First-principles data

| compound | symmetry | method | remark | ΔHf [eV/atom] |
|---|---|---|---|---|
| Zr₅C | R-3m, no. 166 | GGA-PBEsol | - | -0.31 |
| K2NaTa3O9 | P-3m1 | optB86b-vdW | doubtful: it includes the strain energy of another functional's geometry | -2.88 |